Computed values

Within r2SCAN ΔSCF on r2SCAN+rVV10 geometries, a surface Zn atom (bonded to 4 O; 1.3 Å below the adsorbate-free surface's top heavy atom) beside the adsorbed product of the step OH* + HCOOH → O2CH* + H2O on hydroxyl-terminated wurtzite ZnO(0001) with bridging OH at a surface density of 5.6 nm⁻² (coverage 0.92 per nm²) (remark: the slab has an unscreened polarization field; the slab's own field lowers the top's lines by roughly 0.2 eV against the substrate's; its calibration, in a metal, may not carry over; the product may have lower forms) is found to have a Zn 2p3/2 binding energy (referenced to the vacuum level of the adsorbate-free surface, calibrated to one measured line) of 1024.76 eV.